First-principles data

compound	space group	system	method	result
Cu₈Ir	I4/mmm, #139	-	HSE	near-Fermi-level density of states (DOS, window half-width ≈ 0.2 eV) 0.269 states/eV per atom
CuMgBaAs₂	I4̄m2, #119	-	HSE	near-Fermi-level density of states (DOS, window half-width ≈ 0.2 eV) 0.387 states/eV per atom
Hf₂N	Pnnm, #58	(001) face, 8.0 Å film	optB88-vdW	near-Fermi-level density of states (DOS, window half-width ≈ 0.2 eV) 0.788 states/eV per atom
PtCo₂	C2/m, #12	(100) face, 15.4 Å film	HSE	near-Fermi-level density of states (DOS, window half-width ≈ 0.2 eV) 0.249 states/eV per atom; spin polarization around the Fermi energy -16.15 %; largest local magnetic moment (spin contribution) 2.320 μ_B